DFT results

Within PBEsol, gold diantimonide (AuSb2) [Fm-3m] is found to have an average Fermi velocity of 11.40 10⁵ m/s, an elastic stiffness c11 of 96.97 GPa, an elastic stiffness c12 of 77.12 GPa and an elastic stiffness c44 of -5.59 GPa.
LaPb3 [Pm-3m] was studied in PBE (remark: doubtful), where its average Fermi velocity equals 5.471 10⁵ m/s.